DFT results

Formula	Symmetry	System	Theory	Result
SnGe	Pmma, orthorhombic	-	MACE-MPA-0 (machine-learned potential)	mean atomic volume 29.3 A^3/atom
CaCeZr2O7	Imma, orthorhombic	Sb-for-Zr substitution (site 2 of 2), substituted fraction x = 1/8	GGA-PBE	substitution energy E_sub 5.14 eV
Pb3Sn2SeTe4	I4mm, tetragonal	(100) surface plane, 4.5 Å thick	GGA-PBE	electron affinity 3.64 eV
NaAlSi	P4/nmm, tetragonal	(100) surface plane, 12.3 Å thick	GGA-PBEsol	average nearest-neighbour interatomic distance 2.701 Å; extent of the slab's atomic coordinates along the surface normal 10.30 Å; min. internuclear distance 2.439 Å
Cd5S2Se2Te	I-4m2, tetragonal	-	Stillinger-Weber (force field)	stiffness matrix element C44 36.05 GPa; Voigt-Reuss-Hill Poisson ratio ν_VRH 0.258; vL (polycrystal) 4.144 km s⁻¹; aggregate shear-wave velocity VS 2.366 km s⁻¹; θD^el 258.9 K
InAlTe3	R-3, rhombohedral	(0001) surface plane, 6.5 Å thick	GGA-PBEsol	electron affinity 4.74 eV
CaMnSi	P4/nmm, tetragonal	Ge-for-Si substitution, substituted fraction x = 1/8	r²SCAN	electronic density of states near the Fermi level (within about 0.4 eV) 0.679 states/eV per atom; spin polarization near the Fermi level -5.87 %; net spin magnetic moment per cell 24.4 μB; largest on-site spin moment 3.149 μB
Zr2AlN	P6_3/mmc, hexagonal	In-for-Al substitution, substituted fraction x = 1/8	GGA-PBE	electronic density of states near the Fermi level (within about 0.4 eV) 0.384 states/eV per atom